ordered BeS0.5Se0.5 [I-42d] by TASK -> calculated smallest direct gap 4.019 eV
BiAu3O6 [Cmmm] by WC -> density of states within about 0.2 eV of the Fermi level 0.533 states/eV per atom